Calculations on Ca2TeSe (R-3m) with r2SCAN+rVV10 shifted to the HSE06 gap yield a refractive index at long wavelengths of 2.35, an electronic permittivity of 5.53, a refractive index at 589 nm of 2.50, a birefringence at long wavelengths of 0.003, a birefringence at 589 nm of 0.002 and an onset of direct absorption at 1 per μm of 3.29 eV.
Calculations on CuAgAu (C2/m) with r²SCAN yield a plasma frequency of 7.44 eV, a rms Fermi velocity of 11.3 ×10⁵ m/s, a resistivity times mean free path of 10.4 ×10⁻¹⁶ Ω m², a lowest plasma frequency of 7.05 eV, a highest plasma frequency of 7.95 eV and a resistivity times mean free path along best axis of 9.46 ×10⁻¹⁶ Ω m².